{"compound": "Li on Ir's site in amorphous Ir45Ta55", "system": "mean over sites", "method": "PBEsol on r²SCAN geometries", "remark": "not checked against measurements; a learned potential made the glass; only 2 sites gave a value; sites were chosen for an easy hop of the host's atom", "E_b(solute–V_Ir), neighbouring pair, positive for attraction [eV]": -0.24}
{"compound": "Ir-site Si in amorphous Ir₄₅Ta₅₅", "system": "averaged over sites", "method": "r2SCAN", "remark": "not checked against measurements; a learned potential made the glass; only 1 site gave a value; sites were chosen for an easy hop of the host's atom", "E_b(solute–V_Ir), neighbouring pair, positive for attraction [eV]": 0.13, "migration barrier into a neighboring Ir vacancy [eV]": 1.05}